aluminum nitride (AlN), Be incorporated on the Al sublattice complexed with a vacant Al site, most favourable atomic arrangement for each defect charge
functional: DD-r²SCAN
remark: the spin is unsure; not checked against measurements
algebraically smallest eigenvalue of P_ij, the elastic dipole tensor, in the 0 charge state (positive if the crystal expands): 1.4 eV
P_2 (q = 0), elastic dipole tensor eigenvalue with P_1 ≤ P_2 ≤ P_3 (positive for expansion): 1.5 eV
largest principal value of the elastic dipole tensor in charge state 0 (positive for lattice expansion): 4.7 eV

wurtzite ZnO (space group P63mc), Cu on Zn's site next to Ga on Zn's site, charge +1, spin 1/2, about C1 symmetry, nucleus: Ga with 4 O at 1.84 to 1.87 Å, part of the defect, 3.37 Å from the atom with the most spin
functional: HSE06
remark: rough, as it's sensitive to the k-mesh; the isotropic part lacks core polarization
smallest-magnitude principal value of the ⁶⁹Ga hyperfine tensor: -0.04 MHz
middle principal value of A(⁶⁹Ga) by magnitude: -1.25 MHz
gallium-69 hyperfine parameter along the principal axis of strongest coupling: -1.44 MHz

iridium silicide (IrSi) (space group Pnma), unsupported 1.66-nm-thick nanosheet with (101) faces, made, 24 atomic planes, both surfaces ending in Ir 0.21 Å above the adjacent Si plane as cut
functional: r2SCAN
remark: magnetic here, unlike the bulk, perhaps spuriously
separation of atomic planes 1 and 2 from the top after relaxation: 0.050 Å
separation of atomic planes 2 and 3 from the top after relaxation: 0.486 Å
separation of atomic planes 3 and 4 from the top after relaxation: 1.053 Å

amorphous In-Zn mixed oxide with a molar In-to-Zn ratio of 1:1, Zn atom (bonded to 4 O at 1.85 to 2.05 Å), defect-free, melt-quenched sample 6
functional: r2SCAN
remark: such values missed their lab check; a learned potential made the glass
C_Q(⁶⁷Zn): -26.2 MHz
η (EFG): 0.63

gas-phase dissociation LaEt2(NH2)⁺ → LaEt(NH2) + C2H5⁺
functional: ωB97M-V//ωB97X-D3(BJ)
remark: not checked against measurements
dissociation energy D_0: 4.10 eV

amorphous multicomponent oxide with In, Ga and Zn cations in a mole ratio of 4:1:1, In atom (bonded to 5 O at 2.05 to 2.23 Å), defect-free, melt-quenched sample 7
functional: HSE06 on r²SCAN geometries
remark: such values missed their lab check, which had only other elements; a learned potential made the glass
¹¹⁵In quadrupolar coupling constant C_Q: 312 MHz

interstitial H atom in a stack of amorphous HfO₂ and amorphous SiO₂ contacted on both sides by TiN(001) electrodes, with 1.7 additional O atoms per square nanometre, 4.0 Å from the electrode's outer plane at interface 1 (with the amorphous HfO2), in the amorphous HfO2, 8.6×10¹³ per cm²
functional: r2SCAN
remark: one site in one model
number of electrons donated to the metal gate by the defect, Bader partitioning: -0.44
charge state of the H atom by Bader charge partitioning: -0.52 e
d_min of the H atom (bond to Hf): 1.860 Å

amorphous Ga-Zn oxide (Ga:Zn = 1:5), Zn atom (bonded to 3 O; to 4 O without the defect; 2.73 Å from the defect) at an O vacancy holding one H (charge -1; as H on metal; the missing O was bonded to 1 Ga and 3 Zn; nearest metals Ga at 1.6 Å, Zn at 1.8 Å, Zn at 2.1 Å, Zn at 2.7 Å and Ga at 3.2 Å)
functional: r2SCAN
remark: not checked against measurements; a learned potential made the glass; metals trap two of the electrons, and in HSE06 such forms are almost never as stable as charge +1; without the cell's charged background, about 0.2 eV higher per unit of positive charge; with the core hole its sign may differ
initial-state Zn 1s binding energy relative to the average for zinc in the defect-free film: 0.67 eV
ΔE_B(Zn 1s, initial state) with respect to the same site in the defect-free cell: 0.37 eV

amorphous Ga-Zn mixed oxide with a molar Ga-to-Zn ratio of 1:1, O atom (bonded to 1 Ga and 2 Zn; 3.38 Å from the defect) at interstitial H (charge -1; as a hydroxyl; nearest metals Zn at 2.2 Å, Zn at 2.4 Å, Ga at 2.5 Å, Ga at 3.0 Å and Ga at 3.0 Å)
functional: HSE06 on r²SCAN geometries
remark: such values missed their lab check; a learned potential made the glass; metals trap two of the electrons; includes a lasting rearrangement of the glass
¹⁷O NMR quadrupolar coupling parameter C_Q: 5.16 MHz

4H-SiC, F incorporated on the C sublattice complexed with vanadium incorporated on the Si sublattice, most favourable atomic arrangement for each defect charge
functional: DD-r²SCAN
remark: not checked against measurements
acceptor level (-/0) above E_v: 2.75 eV
rate of change with pressure of E_T − E_V for the (0/-1) level: 4 meV/GPa
pressure coefficient of the (0/-1) transition level relative to the conduction band, as depth below the CBM: -1 meV/GPa

a single Zr adatom on monolayer MoTe2
functional: transition-state theory on rev-vdW-DF2 with r²SCAN+rVV10's prefactor
remark: the same calculation in r2SCAN+rVV10 missed its lab check on barriers; a closer site of lower spin may have been missed
surface-diffusion hop rate per path, lowest-barrier direction, 25 °C: 72000 s⁻¹
surface-diffusion hop rate per path, lowest-barrier direction, 100 °C: 2.8e+06 s⁻¹
surface-diffusion hop rate per path, lowest-barrier direction, 250 °C: 1.8e+08 s⁻¹
surface-diffusion hop rate per path, lowest-barrier direction, 400 °C: 1.9e+09 s⁻¹

C54-TiSi₂(001), restructured from the clean surface, after adsorbing 7.7 S per nm², 1.57 nm² slab cell
functional: r²SCAN+rVV10
remark: a rebuilt layer, which a real surface needn't reach
mean q_Bader(Ti) before modification, lifted surface Ti bonded to 5 added S atoms: 1.20 e
⟨q_Bader⟩ after modification, lifted surface Ti bonded to 5 added S: 1.61 e
mean bond length before surface treatment for the retained back bonds to silicon of a lifted surface titanium atom binding 5 added S: 2.591 Å
average length of the intact Ti–Si back bonds after surface modification (lifted surface Ti bonded to 5 added S): 2.856 Å

Zr in place of one Co atom 3.0 Å below the Co/Si-terminated CoSi(100) surface
functional: RPBE on rescaled rev-vdW-DF2 geometries
remark: the same calculation in rev-vdW-DF2 missed its lab check on pure metals
energy of the impurity at this site relative to the same kind of site 4.3 Å deep (negative means more stable here): -1.11 eV

hafnon (HfSiO₄), F incorporated on the O sublattice complexed with N incorporated on the O sublattice, charge +1, spin 1/2, about Cs symmetry, nucleus: O with 1 Si at 1.62 Å and 2 Hf at 2.12 to 2.27 Å, 2.85 Å from the atom with the most spin, mean of 2 alike
functional: HSE06
¹⁷O principal hyperfine coupling constant (smallest in magnitude): 0.39 MHz
¹⁷O HFC principal value A_ii (second largest in magnitude): 0.51 MHz
largest-magnitude principal value of the ¹⁷O hyperfine tensor: -6.78 MHz
core-polarisation term of the isotropic ¹⁷O HFCC: 1.71 MHz

an antiparallel bilayer of Bi2Te3 in AbCaB CbAcB stacking, sites lettered from the bottom, anions in capitals
functional: rev-vdW-DF2
remark: not checked against measurements
electrostatic potential step Δφ across the slab (vacuum above minus below): 59.5 mV
interlayer shear mode (SM) frequency for rigid layers: 11.6 cm⁻¹
LB mode frequency (rigid-layer approximation): 18.6 cm⁻¹
average electrostatic potential at the top-layer atoms relative to the bottom-layer atoms: 56.0 mV

CH₄ on α-cristobalite SiO₂(101) with 4.9 OCH₃/nm², adsorbed without dissociation, 0.61/nm²
functional: HSE06-D3//r²SCAN+rVV10
remark: not checked against measurements
adsorption energy, negative when adsorption is favourable: -0.14 eV

beta-Ga₂O₃ (space group C2/m), Si incorporated on the Ga sublattice complexed with Ti incorporated on the Ga sublattice, charge +1, spin 1/2, on the Ga site with 4 O at a mean 1.84 Å and the Ga site with 6 O at a mean 2.00 Å, about Cs symmetry, nucleus: Ti with 6 O at 1.96 to 2.14 Å, part of the defect and with the most spin
functional: r²SCAN on HSE06 geometries
remark: transition-metal guests' couplings missed their lab check; much of the isotropic part may be the PAW potential's error; the orbital term is left out, and may be large; in a test radical the isotropic part was over 25% off the all-electron value
isotropic hyperfine parameter a for ⁴⁷Ti: 18.6 MHz

alpha-quartz GeO₂, Cd incorporated on the Ge sublattice, Δμ_i = 0 for all elements, relative to the elemental phases
functional: HSE06
remark: not checked against measurements
formation energy (E_F = E_g/2): 6.83 eV
ground-state defect charge for E_F − E_V = E_g/2: -1 e
formation energy E_f of the defect with charge +2 for a Fermi level at the top of the valence band: 2.85 eV
formation energy E_f of the defect with charge +1 for a Fermi level at the top of the valence band: 4.72 eV
formation energy E_f of the defect with charge 0 for a Fermi level at the top of the valence band: 6.99 eV
formation energy E_f of the defect with charge -1 for a Fermi level at the top of the valence band: 9.62 eV

bimolecular gas-phase exchange WH₂Cl₃ + SiH₄ → WH₃Cl₂ + SiH₃Cl
functional: PBE0-D3(BJ)//ωB97X-D3(BJ)
remark: not checked against measurements; a structure keeps a stray imaginary mode; strong spin-orbit coupling is left out
ΔH of reaction at 298 K: 20.8 kJ/mol

amorphous Si₂N₂O with surface densities of 1.7 NH₂, 3.4 OH and 3.4 NH per nm², surface N atom (bonded to H and 3 Si; donating an H bond to O; 2.1 Å below the adsorbate-free surface's top heavy atom) beside intact adsorbed AlCl3, 0.85 nm⁻² coverage
functional: r²SCAN on r²SCAN+rVV10 geometries
remark: one small patch, and a learned potential made the glass; the surface is metastable, as it has a lower form; a bond of the surface opens
ground-state Bader charge of N: -2.08 e
QTAIM charge of N in the presence of the core hole, including the hole's charge: -1.69 e

clean, distorted cubic TaN(100) surface, surface Ta atom (bonded to 5 N, and to N of the adsorbate; 0.5 Å below the adsorbate-free surface's top heavy atom) beside intact adsorbed N2, 0.65 nm⁻² coverage
functional: PBEsol ΔSCF on r²SCAN+rVV10 geometries
remark: its lab check passed, but had no case like this; the thin slab distorts; the surface is metastable, as it has a lower form; the slab is probably too thin, so it may be 0.4 eV off; its calibration, in a metal, may not carry over
Ta 4f7/2 binding energy (referenced to the Fermi level, calibrated to one measured line): 23.64 eV

aqueous equilibrium [Hg(C2O4)(H2O)3] + C2O4²⁻ ⇌ [Hg(C2O4)2(H2O)2]²⁻ + H2O, ligand, in any protonation state: oxalate
functional: PBE0-D3(BJ)/SMD//B3LYP-D4 with no outer waters
remark: the same calculation in ωB97M-V/SMD missed its lab check; the method's mean absolute error on like measurements is 10.0 log units
log K for binding at 25 °C: 9.3

rearranged form of bare monoclinic ZrO2(001), after adsorbing 8.4 HF per nm², removal of one surface atom as H2O(g), 1.07 nm² cell
functional: rev-vdW-DF2//r²SCAN+rVV10
remark: not checked against measurements; a rebuilt layer, which a real surface needn't reach; an upper bound
ΔE_removal at the most favorable site found, with any ligands drawn from the surface: 0.81 eV

Hf–Cp bond cleavage in CpHf(N(CH₃)₂)3* yielding Hf(N(CH₃)₂)3* and surface-bound Cp on the Hf/N termination of HfN(100)
functional: r²SCAN+rVV10//rev-vdW-DF2
remark: this method puts whole depositions too far uphill
reaction energy for separately adsorbed reactants and products: -1.03 eV

intermetallic Pt₂Al₃ (space group P3̄m1), N in an interstitial position complexed with a vacant Al site, Al vacancy at Wyckoff 1a
functional: LAK + defect scattering theory
remark: not checked against measurements; only metastable, as the same atoms are lower as a pair
isotropic average of the dilute-limit defect resistivity per at.%: 53.8 μΩ cm per at.%

MoSi₂(110) surface step SiH₃Br(a) → SiH₂Br(a) + H(a) (tetragonal phase, Mo/Si-terminated)
functional: rev-vdW-DF2
remark: not checked against measurements
reaction energy for separately adsorbed reactants and products: 0.11 eV

a-InGaZnO₄ terminated by OH at an areal density of 6.9 nm⁻², band of the bend of OH bonded to Ga and In (the 4th highest in wavenumber of 4 such; one mode per cell) at the reacting site before the step O-H* + O-AlCl2* → (O)2AlCl* + HCl (earlier: AlCl3 monomer binds at O-H and loses Cl as HCl), 1.2 nm² per periodic cell
functional: rev-vdW-DF2
remark: such values missed their lab check in r2SCAN+rVV10; one small patch, and a learned potential made the glass; other bonds also changed, which the equation doesn't show
harmonic frequency: 584 cm⁻¹

In-site-doped InAs (F-43m) with 5.6×10²⁰ Mn atoms per cm³ (3.12% of that sublattice), periodic impurity array (q = 0), undoped r2SCAN+rVV10 latt. params., w/o SOC
functional: LAK on r²SCAN geometries
remark: the same calculation in HSE06 missed its lab check
calculated band-gap change ΔE_g for jellium hole doping of the pure host to the same carrier concentration: 0.004 eV
optical band gap widening (undoped host, same hole concentration, jellium background): 0.357 eV
optical effective mass for the same hole doping modelled by a uniform neutralising background instead of dopants: 0.492 mₑ
unscreened plasma energy of the pristine host with as many holes and a uniform compensating background charge: 1.25 eV

monoclinic HfO₂ (space group P2₁/c), Ba incorporated on the Hf sublattice complexed with Ta incorporated on the Hf sublattice, charge -1, atom: Ta with 7 O at 1.90 to 2.27 Å, part of the defect
functional: r²SCAN ΔSCF
remark: such values missed their lab check, which had only other elements; the frozen core may make Ta's shifts 10 to 20% too large
ΔE_B(Ta 4f) relative to Ta_Hf (q = +1): -0.72 eV
initial-state contribution to the Ta 4f core-level shift relative to substitutional Ta on the Hf site in charge state +1: -0.73 eV
final-state relaxation contribution to the Ta 4f BE shift (reference: Ta on the Hf sublattice at charge +1): 0.01 eV

oxygen vacancy near the GeO₂/Ge(001) interface, 5.1 Å into the amorphous GeO2 from interface 2, total charge 0, reaction: Ge-Ge + HF → Ge-F + H-Ge
functional: HSE06
remark: one path at one site in one model; may include a change elsewhere in the stack; not checked against measurements
formation energy of the initial state from the neutral site and gas-phase HF: -0.32 eV
transition-state energy relative to the isolated neutral site and gas-phase HF: 0.78 eV
energy of the reaction-path end point relative to the neutral site and HF at infinite separation: -1.21 eV

substitutional La on the Zr site with a paired O vacancy at the 180° domain boundary on the (100) plane in polar Pca2₁ ZrO₂, tetragonal sense reversed at the wall, polar layers in step, q = +1, defect at (0, 0, 0) and (-0.25, -0.25, 0.25) of the non-polar parent cell, 3-fold O, 51 Å²/defect of wall, moving wall with O passing the cation plane
functional: HSE06 on r²SCAN+rVV10 geometries
remark: not checked against measurements
domain-wall motion barrier without the defect, for the same wall area: 0.079 eV

amorphous multicomponent oxide with In, Ga and Zn cations in a mole ratio of 10:1:1, O atom (bonded to 3 In; to 4 In without the defect; 3.11 Å from the defect) at an O vacancy (charge 0; the missing O was bonded to 3 In and 1 Ga; nearest metals Ga at 1.7 Å, In at 1.9 Å, In at 2.4 Å, In at 2.9 Å and In at 3.5 Å)
functional: r2SCAN
remark: such values missed their lab check; a learned potential made the glass
¹⁷O NMR quadrupolar coupling parameter C_Q: 3.30 MHz
η (EFG): 0.86